Simulation summary

LiY₂Si₂ (P4/mbm) by r²SCAN -> volume 21.5 Å³/atom
Al₃GaP₂Sb₂ (P4̄m2), +1% uniaxial strain along [001] by MS-B86bl -> volume 25.0 Å³/atom
BiCdRbI₆ (P312), at 6 GPa by HSE06 -> volume 36.9 Å³/atom
ZrMo2N3 (R32) by r²SCAN -> volume 10.6 Å³/atom
L12 Pd₃Pt (Pm3̄m) by SCAN -> volume 14.7 Å³/atom
Y2InCu3O6 (C2/m), at 12 GPa by PET-MAD-S 1.6+D3(BJ) (machine-learned potential) -> volume 13.5 Å³/atom
Bi₂Sr₂O₇ (Imma) by SevenNet-0 (machine-learned potential) -> volume 15.8 Å³/atom
Ga4As3Sb (P3m1) by GFN1-xTB (tight binding) -> volume 25.3 Å³/atom
rock-salt HfC, +3% biaxial strain in the (111) plane by HISS+SOC -> volume 13.0 Å³/atom
TaRuCu2 (I4/mmm) by PBEsol -> volume 13.4 Å³/atom
BaSr3Mg2As4 (Cm), +1.5% uniaxial strain along [001] by PET-OMat-S (machine-learned potential) -> volume 30.6 Å³/atom
ZnMgSSe (P4̄m2) by PBEsol -> volume 22.5 Å³/atom